When 2H-MoTe2 (P63/mmc) (+1.5% equibiaxial strain in (0001), other strain components zero) is calculated with GLLB-SC (remark: doubtful), the effective mass of electrons is 0.54 m₀.
When ordered Mg0.5Zn0.5O (C2/m) is calculated with PBE+D3, the effective mass of electrons is 0.27 m₀.
When ordered Ge0.5Si0.5O2 (Fmmm) is calculated with revPBE, the effective mass of electrons is 0.57 m₀.
When B4N3P (R-3m) (sheared by +1.5% between the [1-100] and [11-20] axes) is calculated with r2SCAN+D3(BJ), the effective mass of electrons is 0.70 m₀.